DFT results

r2SCAN+rVV10 predicts that MoCl5 adsorbed on a full inhibitor layer of benzoic acid (bound by PhCOOH → C7H5O2* + ½ H2; 2.0 per nm²) on bare W(110) (1.48 nm² cell) (remark: the inhibitors move aside, over an unknown barrier) has a nearest-neighbour distance from the molecule's Cl to surface W of 2.49 Å, an elevation of the precursor's Mo above the highest non-hydrogen atom of the undisturbed layer of 2.9 Å and a net Bader charge on the adsorbed molecule of -0.73 e.